{"compound": "product complex of the gas-phase protolysis Co(acac)2 + HI → Co(acac)I + Hacac", "system": "quartet; Hacac: acetylacetone (enol), acac: acetylacetonate", "method": "ωB97X-D3(BJ)", "length of the Co–O bond that is cleaved in the reaction [Å]": 2.05, "Co-O Mayer bond order (bond broken by the reaction)": 0.29, "length of the H–I bond that is cleaved in the reaction [Å]": 4.89, "H-I Mayer bond order (bond broken by the reaction)": 0.00, "Co–I separation for the bond created by the reaction [Å]": 2.53, "Mayer bond order of the Co–I bond formed in the reaction": 0.88}